| Formula | Case | Method | Spin density integrated over the atom's Voronoi cell [electrons] |
|---|---|---|---|
| monoclinic hafnium(IV) oxide | tungsten replacing hafnium paired with lanthanum replacing hafnium, charge -2, spin 3/2, about C1 symmetry, nucleus: Hf with 7 O at 2.03 to 2.27 Å, 3.35 Å from the atom with the most spin | DD-PBE0 on HSE06 geometries | 0.011 |
| 4H-carborundum | sulfur replacing carbon paired with magnesium replacing silicon, 4H polytype, charge +1, spin 1/2, on the quasi-cubic site of C and the quasi-cubic site of Si, about C1 symmetry, nucleus: Si with 4 C at 1.85 to 1.89 Å, 1.85 Å from the atom with the most spin | PBEsol on HSE06 geometries | 0.009 |